PBEsol ΔSCF on r2SCAN+rVV10 geometries run on bare monoclinic HfO2(001), C atom (bonded to 3 H and Al; one of 2 alike) of intact adsorbed AlMe2(OiPr), coverage 0.95 per nm² (remark: not checked against measurements; the surface is metastable, as it has a lower form; at best metastable, as a reacted form is lower; a bond of the surface opens) finished: core-level C 1s binding-energy shift (relative to C bonded to 3 H and Al in gaseous AlMe2(OiPr)) = -1.07 eV
r2SCAN ΔSCF on r2SCAN+rVV10 geometries run on α-cristobalite SiO2(101) surface with 4.9 single silanol groups per nm², C atom (bonded to H, 2 C and Sc; C-C 1.42 to 1.43 Å, C-Sc 2.44 Å) of intact adsorbed Sc(MeCp)3, coverage 0.61 per nm² (remark: not checked against measurements; partly dissociated, with a bond stretched by over 18%) finished: core-level C 1s binding-energy shift (relative to C bonded to H, 2 C and Sc in gaseous Sc(MeCp)3, 1.41, 1.41 and 2.50 Å from its heavy neighbours) = -1.03 eV, initial-state part of the C 1s shift (relative to C bonded to H, 2 C and Sc in gaseous Sc(MeCp)3, 1.41, 1.41 and 2.50 Å from its heavy neighbours) = -0.43 eV, final-state (screening) part of the C 1s shift (relative to C bonded to H, 2 C and Sc in gaseous Sc(MeCp)3, 1.41, 1.41 and 2.50 Å from its heavy neighbours) = -0.60 eV
HSE06 ΔSCF on r2SCAN+rVV10 geometries run on amorphous Al2O3 with 7.2 OH per nm², C atom (bonded to O and 2 C; one of 2 alike) of intact adsorbed acetylacetone (enol), coverage 0.90 per nm² (remark: not checked against measurements; one small patch, and a learned potential made the glass; the surface is metastable, as it has a lower form; less sure, as electrons probably drifted into a level that the hole pulls down) finished: core-level C 1s binding-energy shift (relative to C bonded to O and 2 C in gaseous Hacac, C-O 1.25 Å, C-C 1.43 to 1.50 Å) = 0.30 eV